First-principles data

formula & space group & case & measured & functional & remark & result \\
\hline
In3Al2GaN6 & No. 157 & - & - & PET-OMat-S (machine-learned potential) & - & modulus of rigidity (Hill average) 78.13 GPa; Young's modulus (Voigt–Reuss–Hill average) 198.4 GPa; highest Γ-point phonon frequency of the simulation cell 684.4 1/cm; energy of mixing ΔE_mix (reference states: InGaN2 and InAlN2, both in space group P3m1) -1.476 meV/atom; Poisson's ratio ν_H in the Hill approximation 0.270; empirical Vickers hardness estimate 11.80 GPa \\
ScTiN2 & No. 123 & - & - & LDA & - & electronic density of states near the Fermi level (within about 0.4 eV) 0.267 states/eV per atom; highest Γ-point phonon frequency of the simulation cell 625.9 1/cm \\
HfZrS4 & No. 12 & isolated sheet, 3 monolayers & - & PET-OMAD-S+D3(BJ) (machine-learned potential) & - & cleaving energy 0.72 J m-2 \\
tetragonal BaNi2As2 & I4/mmm & (100) surface, 4.2 Å film & - & GGA-PBEsol & - & electronic density of states near the Fermi level (within about 0.2 eV) 0.642 states/eV per atom \\
(11-20) Cd2SSe surface & No. 156 & t_film = 8.4 Å & - & r²SCAN & - & surface energy γ 0.35 J m-2 \\
(100) ZrCuSi2 surface & No. 129 & t_film = 7.3 Å & - & r²SCAN & - & electronic density of states near the Fermi level (within about 0.2 eV) 0.514 states/eV per atom \\
Mn2FeNi & No. 99 & - & - & MEAM (force field) & - & elastic stiffness c44 62.79 GPa; Poisson's ratio ν_H in the Hill approximation 0.358; v_L (polycrystal) 5.284 km/s; polycrystalline transverse sound velocity 2.488 km/s; θ_D from elastic constants 364.5 K \\
TaWMo2Se8 & No. 25 & neutral Se vacancy (site 1 of 4), 24 atoms/cell & - & PBE+D3(BJ) & - & average outward movement of the atoms coordinating the defect site -0.029 angstrom; largest host-atom relaxation distance 0.043 angstrom \\
(11-20) CdPb surface & No. 166 & t_film = 8.5 Å & - & GGA-PBEsol & - & average nearest-neighbor distance ⟨d_NN⟩ 3.126 angstrom; separation of the film's two opposite outermost atomic planes 6.860 angstrom; min. internuclear distance 3.070 angstrom \\
lanthanum diantimonide (LaSb2) & No. 64 & (110) surface plane, t_film = 9.0 Å & - & PBE+D3(BJ) & doubtful: it includes the strain energy of another functional's geometry & surface energy γ 1.11 J m-2 \\
(100) Ga3As2Sb surface & No. 5 & t_film = 12.4 Å & - & HSE06@PBE & - & calculated minimum vertical band gap 1.282 eV \\
rutile zinc difluoride & - & Al substitutional on Zn, 1/8 substitution & undoped ZnF2 (P42/mnm): band gap 7.0 eV & PBE+D4 & - & calculated largest energy gap near the Fermi level 3.395 eV; calculated E_LUMO − E_HOMO 0.000 eV \\
Hg3SnS4 & No. 65 & - & - & GGA-PBEsol & - & cell volume per atom 20.8 Å3/atom \\
(11-20) LiNbS3 surface & No. 148 & t_film = 12.3 Å & - & HSE06@PBE & - & ionization potential 6.80 eV \\
chalcopyrite copper gallium telluride & - & - & - & MACE-MPA-0 (machine-learned potential) & - & cell volume per atom 28.3 Å3/atom \\
Cd3Se2Te & P63mc & (10-10) surface, 7.6 Å film & - & PBE+D3(BJ) & doubtful: it includes the strain energy of another functional's geometry & surface energy γ 0.35 J m-2 \\